How well do first-principles methods describe S2N2 (P21/c)?

Density. Calculations give 2.1 g/cm³ with HSE06+D3, 2.35 g/cm³ with rev-vdW-DF2, 2.3 g/cm³ with r2SCAN+D4 and 2.17 g/cm³ with r²SCAN. Measurements give 2.3 g/cm³ (298 K, heavy-liquid method) and 2.24 g/cm³ (monoclinic, 291 K).

Formation energy. Calculations give 0.65 eV/atom with rev-vdW-DF2, 0.79 eV/atom with the RPA on formation and cohesion (on r2SCAN's orbitals), 0.736 eV/atom with HSE06+D3, 0.732 eV/atom with r²SCAN and 0.698 eV/atom with r2SCAN+D4. Measurements give 460 kJ/mol for S4N4, or 0.596 eV/atom (formation enthalpy, monoclinic, 298 K) and 460.2 kJ/mol for S4N4, or 0.5962 eV/atom (formation enthalpy).